compound  system  functional  ionization energy [eV]
ZrSSe  ultrathin sheet, keeping the PtSSe lattice  HSE06@PBE  6.0